Calculated properties

crystal & space group & case & functional & remark & result \\
\hline
B* on Sc-terminated ScSi(010) & - & b > a > c, B at 1.7 atoms nm⁻², global-minimum site & BEEF-vdW on rescaled rev-vdW-DF2 geometries & the same calculation in rev-vdW-DF2 missed its lab check on pure metals & adsorption energy for BH3(g) + * → B* + 3/2 H2(g) (negative if exothermic) 0.76 eV \\
OH⁻ + N(CH3)4⁺ cleavage of the B-O bond, borosilicate glass cluster model BF2-OSi(OH)3, in water & - & associative route in 1 M pre-associated etchant with 3 extra explicit solvent waters & ωB97M-V/SMD//B3LYP-D4 & this method missed its lab check & effective activation Gibbs energy at 25 °C (maximum rise above the lowest preceding minimum, reactants included) 101.9 kJ/mol; log10(k_Eyring/s⁻¹) per bond at 25 °C with 1 mol/L pre-associated etchant -5.1 \\
alpha-quartz silica & P3221 & Na–Al defect pair (Na_i–Al_Si), charge -1, spin 1/2, about C1 symmetry, nucleus: Al with 4 O at 1.71 to 1.78 Å, part of the defect, 3.24 Å from the atom with the most spin & r2SCAN on HSE06 geometries & this charge is never the stable one; the isotropic part lacks core polarization & isotropic hyperfine parameter a for ²⁷Al 1.48 MHz; ²⁷Al anisotropic hyperfine constant b (A∥ = a + 2b) -0.26 MHz \\
bare GaN(10-10) surface & - & O atom (bonded to O, and to N of the surface) of intact adsorbed O3, θ = 1.01 nm⁻² & PBEsol ΔSCF on r2SCAN+rVV10 geometries & its lab check passed, but had no case like this; at best metastable, as a reacted form is lower; less sure, as electrons probably drifted into a level that the hole pulls down & O 1s binding energy (referenced to the vacuum level of the adsorbate-free surface, calibrated to one measured line) 538.02 eV \\
aluminum nitride & - & Ti–C defect pair (Ti_Al–C_N), charge -1, spin 1/2, about Cs symmetry, nucleus: Al with 4 N at 1.87 to 1.90 Å, 3.03 Å from the atom with the most spin, mean of 2 alike & DD-PBE0 on HSE06 geometries & the isotropic part lacks core polarization & isotropic hyperfine parameter a for ²⁷Al 16.6 MHz; ²⁷Al anisotropic hyperfine constant b (A∥ = a + 2b) 0.83 MHz \\
fluorinated (-111) surface of monoclinic ZrO2 (18.0 F per nm²) & - & etch step HF(g) → F (on 1 Zr) + H (on 1 O), with the surface's Zr-F and Zr-F formed, and O-Zr and Zr-F parted (HF splitting its H-F bond, starting over Zr and O), 1.33 nm² slab model & r2SCAN+rVV10 & the surface is metastable, as it has a lower form & slab HOMO energy vs. vacuum before the reaction step -9.63 eV; lowest unoccupied orbital energy of the initial slab on the absolute vacuum scale -4.92 eV; outward dipole moment of the cell with the products adsorbed, relative to the unreacted surface 0.11 e Å \\
β-Si3N4(0001) with surface densities of 6.0 nm⁻² for NH2 and 6.0 nm⁻² for NH & - & band of the Si-N stretch of NH2 bonded to Si (mixed with the motion of the slab's own bonds; 5 modes per cell) at the reacting site before the step N-H* + Hf(NEtMe)4 → N-Hf(NEtMe)3* + HNEtMe, A_cell = 1.5 nm² & rev-vdW-DF2 & - & average length of the bonds undergoing the stretching vibration 1.741 Å \\
orthorhombic Rh2Si & Pnma & (1 0 0) slab, Co2Si-type structure, axes b < a < c, 16.4 Å slab, relaxed in the 1×1 cell, cut between atomic planes 0.72 Å apart, with Rh outermost on both sides, on one of the slab's two faces, for the outermost Rh atom & r2SCAN & - & nearest-neighbor Rh–Si distance (smaller of 2 distinct values) 2.319 Å; distance from rhodium to the closest silicon atom (greater of 2 distinct values) 2.372 Å \\
cubic yttrium oxide & - & vacancy–F defect pair (V_Y–F_O), charge -1, spin 1/2, on the Y site with 6 O at a mean 2.28 Å, about C1 symmetry, nucleus: O with 3 Y at 2.28 to 2.40 Å, with the most spin & DD-PBE0 on HSE06 geometries & this charge is never the stable one & isotropic ¹⁷O HFCC -42.0 MHz; anisotropic ¹⁷O hyperfine coupling constant b (A∥ = a + 2b) -128 MHz; ¹⁷O quadrupolar coupling constant C_Q -16.2 MHz; spin density integrated over the atom's Voronoi cell 0.898 electrons \\
the reaction Ru(PhEt)* → Ru* + PhEt* on Ru(10-11) & - & PhEt: ethylbenzene & harmonic transition-state theory on optB88-vdW//rev-vdW-DF2 & the same calculation in rev-vdW-DF2 missed its lab check on barriers; DFT didn't follow the whole path & log10 of the forward rate constant in s⁻¹ at 200 °C 2.6; log10 of the forward rate constant in s⁻¹ at 300 °C 4.4; log10 of the forward rate constant in s⁻¹ at 400 °C 5.6; base-10 logarithm of the per-site reverse rate constant in s⁻¹ at 300 °C and unit coverages 2.1 \\
cubic BN (F-43m) with Si on 3.12% of the N sites (2.7×10²¹ cm⁻³) & - & periodic array of neutral dopants, at the undoped r2SCAN lattice, site symmetry 3m, no spin-orbit coupling & LAK on r2SCAN geometries & not checked against measurements; another form is close in energy, and other methods may prefer it & host-core-aligned shift of the valence band maximum (VBM) with doping -0.421 eV; retained spectral weight at the valence band maximum (VBM) 69 %; atom-projected weight of Si at the valence band edge E_V 2.8 %; difference in valence band edge energy between spin channels (minority minus majority) 0.068 eV; doping-induced conduction band edge shift (aligned at the host cores) -0.027 eV; Bloch spectral weight of the CB edge 96 % \\
amorphous In-Ga oxide (In:Ga = 1:2) & - & O atom (bonded to 1 In and 2 Ga; 2.75 Å from the defect) at interstitial H (charge -1; as a hydroxyl; nearest metals Ga at 2.5 Å, Ga at 2.6 Å, In at 2.9 Å, In at 3.1 Å and Ga at 3.3 Å) & r2SCAN & not checked against measurements; a learned potential made the glass; it may ionize in a larger cell; metals trap two of the electrons, and in HSE06 such forms are almost never as stable as charge +1; without the cell's charged background, about 0.2 eV higher per unit of positive charge; with the core hole its sign may differ & initial-state contribution to the O 1s binding energy shift from the average over O atoms in the defect-free film -0.52 eV; initial-state chemical shift of the O 1s XPS binding energy from the same atom's defect-free value 0.13 eV \\
interstitial O in amorphous Ga-Zn oxide (Ga:Zn = 1:1) & - & at a site where it rests at charge 0 as a peroxide ion, with O bonded to Zn at 1.96 Å, Zn at 2.07 Å, and O bonded to Zn at 2.03 Å, Zn at 2.16 Å, Zn at 2.19 Å, Zn at 2.42 Å, Fermi level at the conduction band minimum, against ½O2 & HSE06 (relaxed in HSE06) & a learned potential made the glass; not checked against measurements, and a related check on crystals missed; one site in one model; may include the glass's own relaxation & formation energy in charge state 0 0.87 eV; formation energy in charge state -2 -2.33 eV \\
a single Ti adatom on bare InAs(110) & - & - & PBEsol & the same calculation in r2SCAN+rVV10 missed its lab check on metal adatoms; the adatom is metastable, as it's lower once it enters or rearranges the surface; it lies within the top layers, so is no ordinary adatom; functionals disagree on its spin & E_b of the adatom relative to the free atom (negative = bound) -4.221 eV \\
hexagonal lanthanum oxide & P-3m1 & Co replacing La, N↑ − N↓ equivalent to 2 μB at q = -2 and 1 μB at q = -3 & DD-r2SCAN & it has rearranged away from the named sites & mass-weighted displacement ΔQ between charge states -2 and -3 3.20 amu^½ Å; largest atomic displacement between the -2 and -3 charge states 0.25 Å \\
Si3H8* → SiH3SiH2* + SiH3* on tetragonal MoSi2(112) (Si-terminated) with 5.6 I/nm² preadsorbed & - & lateral cell area: 1.24 nm² & r2SCAN+rVV10//rev-vdW-DF2 & the same calculation in rev-vdW-DF2 missed its lab check on clean surfaces' barriers; the surface itself rearranges; the barrier may be far too high, as the path may not begin at the reactant's lowest pose; the layer rearranges into a higher form than its reference, and a lower one may exist; the search may have missed a lower arrangement of the layer; only an estimate, as no saddle converged & activation energy (E_a) relative to the adsorbed reactant state 2.71 eV \\
first transition state in the aqueous cleavage of the Si-O bond of SiF3-OAl(OH)2(H2O) (a cluster model of a silicate of Al) by water & - & 3 further explicit waters, in pure water, associative path; at this point: Si-O forms and H transfer & B3LYP-D4/C-PCM & - & Si–O_LG distance (LG: leaving group) 1.611 Å; imaginary-mode frequency ν_i (magnitude) 647 1/cm; Si-O distance (forming bond) 1.841 Å; attack angle relative to the bond to the leaving group 93 degrees \\
gallium arsenide & - & vacancy–B defect pair (V_As–B_Ga), charge state 0, total spin 1/2, point group approx. Cs & r2SCAN on HSE06 geometries & this charge is never the stable one & integrated spin density summed over all As sites 0.12 electrons; integrated spin density summed over all B sites 0.61 electrons; integrated spin density summed over all Ga sites 0.27 electrons \\
bare Ge(111)-(2×2) surface with adatoms & - & reaction SbH3(g) → SbH2* + H* (dissociative adsorption; SbH2 goes to the Ge adatom and H to the Ge rest atom) at an adatom and the nearest rest atom (bare Ge and bare Ge), lateral cell area of 1.66 nm² & rev-vdW-DF2//r2SCAN+rVV10 & r2SCAN+rVV10 missed its lab check on barriers; a barrierless path may exist; a lower path may exist & ΔE‡ (from the adsorbed state) 0.35 eV; energy of the transition state above the separated reactants 0.04 eV; reverse activation barrier E_a(rev) 1.02 eV; energetic span of the reaction path (largest rise from any state to a later one) 0.35 eV \\
monoclinic HfO2 & P21/c & Lu on Hf's site next to Sc on Hf's site, charge -1, spin 1/2, about C1 symmetry, nucleus: O with 3 Hf at 2.04 to 2.19 Å, 2.71 Å from the atom with the most spin & HSE06 & this charge is never the stable one & isotropic ¹⁷O HFCC -10.9 MHz; anisotropic ¹⁷O hyperfine coupling constant b (A∥ = a + 2b) -8.87 MHz; spin density integrated over the atom's Voronoi cell 0.050 electrons; s-projected spin magnetization within the atom's PAW sphere 0.002 electrons; p-orbital spin population in the atom's PAW sphere 0.046 electrons \\
a-InGaZnO4 (low density, 5.24 g/cc) & - & O atom (bonded to 2 In and 2 Zn; 3.53 Å from the defect) at an O vacancy with one H 2.3 Å away (charge +1; as H on metal; the missing O was bonded to 1 In, 1 Ga and 1 Zn; the metals nearest to the vacant site are In at 2.1 Å, Zn at 2.4 Å, Ga at 3.3 Å, In at 3.5 Å and Zn at 3.7 Å) & r2SCAN & not checked against measurements; a learned potential made the glass; includes a lasting rearrangement of the glass; without the cell's charged background, about 0.2 eV higher per unit of positive charge; with the core hole its sign may differ & initial-state contribution to the O 1s binding energy shift from the average over O atoms in the defect-free film -0.11 eV; initial-state chemical shift of the O 1s XPS binding energy from the same atom's defect-free value -0.57 eV \\
one F atom on free-standing monolayer 1H-WS2 with one S vacancy in the upper face & - & - & RPBE-D3(0) on r2SCAN+rVV10 geometries & barely checked against measurements & atomic binding energy at the strongest binding site (free-atom reference, exothermic positive) 3.71 eV; deepest-site energy with respect to half a F2 molecule -2.74 eV; change in adsorption energy from the pristine sheet to the deepest site, negative if more strongly bound -2.31 eV \\
protonolysis reaction BBr2I(g) + HI(g) → BBrI2(g) + HBr(g) & - & - & PBE0-D3(BJ)//ωB97X-D3(BJ) & - & enthalpy change of the reaction at 298 K 13.4 kJ/mol \\
HfZrO4 & Pc & Ta on Hf's site next to interstitial H, polar orthorhombic phase, Hf and Zr in alternate (001) planes, charge 0 & r2SCAN & such values missed their lab check, which had only other elements & Zr 3d XPS binding energy shift from the pristine host (initial-state approximation, one atom 2.6 Å away from the defect center) 0.17 eV; Zr 3d XPS binding energy shift from the pristine host (initial-state approximation, one atom 2.9 Å away from the defect center) 0.04 eV; Zr 3d XPS binding energy shift from the pristine host (initial-state approximation, one atom 3.1 Å away from the defect center) 0.17 eV; Hf 4f XPS binding energy shift from the pristine host (initial-state approximation, one atom 3.7 Å away from the defect center) -0.17 eV; Hf 4f XPS binding energy shift from the pristine host (initial-state approximation, one atom 5.4 Å away from the defect center) 0.14 eV \\
Ga-site-doped GaAs (F-43m) with 6.9×10²⁰ Ca atoms per cm³ (3.12% of that sublattice) & - & periodically repeated neutral dopants, lattice constants fixed at the undoped r2SCAN values, no SOC & LAK on r2SCAN geometries & not checked against measurements & shift caused by doping in the lowest of the levels split from the top of the valence band -0.541 eV; spectral weight in the lowest-energy level arising from valence band edge splitting 8 %; energy shift upon doping of the second-lowest component of the split valence band maximum 0.068 eV; share of the valence-band-edge spectral weight in the second-lowest split level 90 % \\
cubic molybdenum & Im-3m & free-standing 1.95 nm diameter [100] nanowire, 60 atoms per unit cell, T = 300 K, transport along the wire axis & PBEsol on rescaled r2SCAN geometries & not checked against measurements & ballistic conductance G_b 32.1 G₀; ballistic conductance normalised to cross-sectional area 0.847 ×10¹⁵ S/m²; ballistic conductance per unit area normalised by its bulk value 0.646; bulk-normalized conductivity (CRTA, same τ as bulk) 0.376 \\
bixbyite indium oxide & Ia-3 & O–Zr defect pair (O_i–Zr_In), charge -1, C1 symmetry, local vibrational mode: the 4th highest of 5, mostly of atoms other than the defect's O & r2SCAN & its lab check passed, but had no case like this; may lie within the host's longitudinal optical band & mode frequency (harmonic) 649 1/cm; harmonic frequency ω with the defect oxygen atom labeled as ¹⁸O instead of ¹⁶O 646 1/cm \\
NH-terminated TiN(111) (1 ML of NH on the sites of the next N layer) & - & Cl atom (bonded to Ti of the surface; accepting an H bond from N; one of 2 alike) of reacted Cl2 (split into 2 × Cl (on Ti)), θ = 1.08 nm⁻² & PBEsol ΔSCF on r2SCAN+rVV10 geometries & not checked against measurements; an idealized termination; other products may be lower & Cl 2p3/2 XPS BE shift (ref. Cl bonded to Cl in Cl2 gas, adsorbate-free surface WF added) -7.31 eV \\
4H-silicon carbide & - & S–Ga defect pair (S_C–Ga_Si), 4H polytype, charge 0, spin 1/2, on the hexagonal site of C and the hexagonal site of Si, about C1 symmetry, nucleus: C with 4 Si at 1.84 to 1.89 Å, 1.84 Å from the atom with the most spin & DD-PBE0 on HSE06 geometries & may not be the lowest state of this charge; the cell is far too small for this state; sensitive to the k-mesh; rough, as it's sensitive to the k-mesh & ¹³C isotropic hyperfine parameter a_iso 41.1 MHz; b(¹³C) (where A∥ = a + 2b) -0.57 MHz \\
intermediate in the insertion reaction TiBr4 + GeH2 → Ti(GeH2Br)Br3 in the gas phase & - & S = 0, old bonds retained and new bonds formed, not on the reaction path & ωB97X-D3(BJ) & - & entropy minus the summed entropies of the isolated reactants, all at 1 bar and 298 K -153.7 J/(mol K); Ti–H bond length (additional bond between the reactants) 1.95 Å; Mayer bond order for the additional inter-reactant Ti-H bond 0.33; total Hirshfeld charge of the reactant 1 fragment -0.12 e \\
loss of one H atom from adsorbed CH3O to the Ir(100) surface, leaving HCHO* and H* & - & - & r2SCAN+rVV10//rev-vdW-DF2 & the same calculation in rev-vdW-DF2 missed its lab check & activation energy (E_a) relative to the adsorbed reactant state 0.61 eV \\
atomic oxygen adsorbed on rhodium (111) with phosphorus preadsorbed at 6.0 atoms/nm² & - & lateral cell area: 1.01 nm² & rev-vdW-DF2 & - & minimum bond length from adsorbed-species oxygen to surface phosphorus 1.48 Å \\